Computed values

At the RPA@PBEsol level, Cr2MoFe (space group Fm-3m) (remark: not the ground state; doubtful: it includes the strain energy of another functional's geometry) shows a heat of formation of 0.16 eV atom⁻¹. According to BLYP+D3(BJ)+SOC, AgCdIrH6 (space group F-43m) has a heat of formation of 0.12 eV atom⁻¹. According to MACE-MPA-0 (machine-learned potential), Ti2InN (space group R-3m) has a heat of formation of -1.10 eV atom⁻¹. According to LAK, SrRuGa3 (space group I4mm) has a heat of formation of -0.36 eV atom⁻¹. At the PET-OMAD-S (machine-learned potential) level, MgBe2Zn2Te5 (space group R3m) shows a heat of formation of -0.42 eV atom⁻¹. At the r²SCAN level, Sc2Sb (space group P4/nmm) shows a heat of formation of -0.91 eV atom⁻¹. According to TM, HfTiMoNi (space group P4mm) has a heat of formation of -0.24 eV atom⁻¹. At the GGA-PBEsol level, HfPbSi2CGe3 (space group Cm) shows a heat of formation of 0.30 eV atom⁻¹. According to r2SCAN+SOC, ZnPb2SnTe4 (space group P2/m) (remark: doubtful: it includes the strain energy of another functional's geometry) has a heat of formation of -0.29 eV atom⁻¹. According to r²SCAN, TiNbSb (space group I4mm) has a heat of formation of -0.38 eV atom⁻¹. At the GGA-PBEsol level, HfZr2Rh6Ga3 (space group Immm) shows a heat of formation of -0.90 eV atom⁻¹. According to MS0, Nb3IrNi2 (space group P4/mmm) has a heat of formation of -0.27 eV atom⁻¹.